{"formula": "Ge5SiN8", "sg": "Pm", "case": "neutral Ge vacancy (site 3 of 5), 28-atom cell", "xc": "DFT-r2SCAN", "total spin magnetic moment of the cell [μ_B]": 4, "largest local spin magnetic moment μ_spin [μ_B]": 0.689}
{"formula": "C", "case": "substitutional B in a sheet, 12.5% B substitution", "xc": "DFT-r2SCAN", "remark": "doubtful", "total spin magnetic moment of the cell [μ_B]": 0.167, "largest local spin magnetic moment μ_spin [μ_B]": 0.043}
{"formula": "ordered inverse spinel Zn2TiO4", "case": "neutral H at an interstitial site, 28-atom host supercell", "xc": "DFT (LDA)", "remark": "doubtful", "total spin magnetic moment of the cell [μ_B]": 0.000, "largest local spin magnetic moment μ_spin [μ_B]": 0.000}
{"formula": "aluminum gallium phosphide Al2GaP3", "sg": "P3m1", "case": "Pb incorporated on the Al sublattice (site 2 of 2), 1/8 substitution", "xc": "DFT-PBEsol", "remark": "doubtful", "total spin magnetic moment of the cell [μ_B]": 0.000, "largest local spin magnetic moment μ_spin [μ_B]": 0.000}
{"formula": "MgHgSeTe", "sg": "R3m", "case": "Tl incorporated on the Hg sublattice, 14.3% Tl substitution", "xc": "HSEsol", "remark": "doubtful", "total spin magnetic moment of the cell [μ_B]": 1}
{"formula": "indium aluminum antimonide InAl4Sb5", "sg": "P1", "case": "neutral Sb vacancy defect (site 3 of 5), 30-atom host supercell", "xc": "DFT-r2SCAN", "remark": "doubtful: the moment doesn't fit the electron count, so bands are partly filled on this k-mesh", "total spin magnetic moment of the cell [μ_B]": 0.778, "largest local spin magnetic moment μ_spin [μ_B]": 0.119}
{"formula": "rutile TiO2", "sg": "P42/mnm", "case": "neutral O vacancy defect, 48-atom host supercell", "xc": "DFT-PBE", "remark": "doubtful: the moment doesn't fit the electron count, so bands are partly filled on this k-mesh", "total spin magnetic moment of the cell [μ_B]": 1.552, "largest local spin magnetic moment μ_spin [μ_B]": 0.234}
{"formula": "defect chalcopyrite MnGa2S4", "case": "Zn incorporated on the Ga sublattice (site 2 of 2), 10% Zn substitution", "xc": "DFT-PBE", "total spin magnetic moment of the cell [μ_B]": 24, "largest local spin magnetic moment μ_spin [μ_B]": 4.083}